Simulation summary

Calculations on an In atom (neighbours O at 2.12, 2.15, 2.16, 2.20 and 2.28 Å; nearest metal Ga at 3.19 Å; 2.05 Å from the defect) at an O vacancy (charge +1; the missing O was bonded to 3 In; nearest metals In at 1.9 Å, In at 2.0 Å, In at 2.2 Å, Zn at 3.1 Å and In at 3.2 Å) in InGaZnO<sub>4</sub> in the amorphous phase with LAK on r2SCAN geometries (remark: not checked against measurements; a learned potential made the glass; it may ionize in a larger cell; the isotropic part lacks core polarization; this form is never the stable one in HSE06) yield an isotropic ¹¹⁵In hyperfine coupling of 268 MHz, a principal ¹¹⁵In hyperfine value (smallest in size) of 252 MHz, a principal ¹¹⁵In hyperfine value (middle in size) of 254 MHz and a principal ¹¹⁵In hyperfine value (largest in size) of 299 MHz.